| formula | symmetry | case | theory | result |
|---|---|---|---|---|
| InGa5NPAs4 | Pmm2 | - | MACE-MPA-0 (machine-learned potential) | θ_D from elastic constants 310.8 K |
| Ti₂PtAl₃ | #65 | - | DFT-PBEsol | ρ(300 K) 26 μΩ-cm |
| FrPb₂F₅ | #139 | - | MS0 | CBM effective mass 0.41 m_0 |
| In4SiGe3O14 | R-3m | - | DD-r²SCANH+SOC | calculated E_gap 4.2 eV |
| In₄As₂NP | #8 | - | DFT-PBEsol | frequency of the lowest Γ-point optical mode (negative values denote imaginary frequencies) 31.65 cm-1 |
| Zr2Pt2GaSb | I-42d | - | TASK | calculated E_gap 1.4 eV |
| tetragonal barium peroxide | #139 | [110] axis strained uniaxially by +0.75% | PBEsol+D3(BJ) | calculated E_gap 2.1 eV |
| RhSn₂ | #225 | +2% biaxial strain in (001), no Poisson relaxation | hybrid DFT (HSE06) | density of states within about 0.2 eV of the Fermi energy 0.328 states/eV per atom; Fermi-surface average of v_F 9.641 10⁵ m/s; ΔE vs. the undeformed cell 13.36 meV per atom; average in-plane stress (tensile positive) 4.649 GPa |
| Ca₂La₄CoNi₃ | #8 | +2% (001) biaxial strain | AM05 | density of states within about 0.2 eV of the Fermi energy 0.865 states/eV per atom; ΔE vs. the undeformed cell 4.662 meV per atom; average in-plane stress (tensile positive) 1.329 GPa |
| KLaTe₂ | #166 | - | DFT-PBEsol | frequency of the lowest Γ-point optical mode (negative values denote imaginary frequencies) 87.71 cm-1; one-third of the trace of the high-frequency dielectric tensor 6.449; mean long-wavelength refractive index 2.539; linear birefringence (e-ray index minus o-ray index) -0.426 |
| AgAu₂InSb₂ | #115 | - | hybrid DFT (HSE06) | calculated E_gap 0.0 eV |
| rock-salt CdS | Fm-3m | +3% uniaxial strain along [001] | PET-OMAD-S (machine-learned potential) | ΔE vs. the undeformed cell 5.312 meV per atom; σ_uniaxial (tensile > 0) 2.732 GPa |
| ordered Ge₁.₅Sn₁.₅C | #25 | - | DFT (r2SCAN) | formation energy from the elements 0.5 eV per atom |
| HfCu₂ | #191 | +2.25% (0001) biaxial strain | SG4 | volume 15 Å^3/atom |
| Ga2Te5 | I4/m | +1.5% uniaxial strain along [100] | MACE-MPA-0 (machine-learned potential) | volume 33 Å^3/atom |
| LaAgMg5 | P4/mmm | - | HSEsol | incompressibility 41 GPa |